First-principles data

Crystal & Symmetry & System & Theory & Result \\
\hline
LiZrRhPb & F-43m & substitutional tin on the lead site, sublattice concentration 1/8 & HSE06 & calculated widest gap near the Fermi level 1.635 eV; calculated gap between filled and empty levels 1.635 eV \\
Ni6CoPt & P-6m2 & - & r2SCAN+rVV10 & net magnetic moment 0.8 μB per atom \\